{"formula": "Pd13Zn3", "sg": "Amm2", "xc": "r2SCAN", "ρ_calc [g/cm³]": 11.21, "energy above the convex hull of competing phases [meV per atom]": 15, "cohesion energy [eV/atom]": 3.87, "electronic density of states at the Fermi level N(E_F) [per eV per atom]": 0.94}
{"formula": "monoclinic NiFeNbO₄F₂", "sg": "Pm", "xc": "r2SCAN+U", "ρ_calc [g/cm³]": 5.09, "energy above the convex hull of competing phases [meV per atom]": 34}
{"formula": "Sr2CoO3", "sg": "Immm", "xc": "r2SCAN", "ρ_calc [g/cm³]": 5.44, "energy above the convex hull of competing phases [meV per atom]": 6, "cohesion energy [eV/atom]": 5.19, "electronic density of states at the Fermi level N(E_F) [per eV per atom]": 0.16}
{"formula": "Sr3Ge2P4", "sg": "P21/c", "xc": "r2SCAN+rVV10", "ρ_calc [g/cm³]": 3.90, "energy above the convex hull of competing phases [meV per atom]": -55, "cohesion energy [eV/atom]": 4.09}
{"formula": "defect chalcopyrite ZnIn₂Te₄", "xc": "r2SCAN+rVV10", "ρ_calc [g/cm³]": 5.72, "energy above the convex hull of competing phases [meV per atom]": -17, "cohesion energy [eV/atom]": 2.90, "experimental value": "density 5.83 g/cm³ (defect chalcopyrite)"}
{"formula": "La2GeTe4", "sg": "C2/m", "xc": "r2SCAN+rVV10", "ρ_calc [g/cm³]": 5.68, "energy above the convex hull of competing phases [meV per atom]": 193, "cohesion energy [eV/atom]": 4.43}
{"formula": "Ca8Fe5Al3O20", "sg": "Pm", "xc": "r2SCAN+U", "ρ_calc [g/cm³]": 3.81, "energy above the convex hull of competing phases [meV per atom]": 3}
{"formula": "Hg3Te2Se", "sg": "Imm2", "xc": "r2SCAN", "ρ_calc [g/cm³]": 7.75, "energy above the convex hull of competing phases [meV per atom]": 8, "cohesion energy [eV/atom]": 1.62, "electronic density of states at the Fermi level N(E_F) [per eV per atom]": 0.01}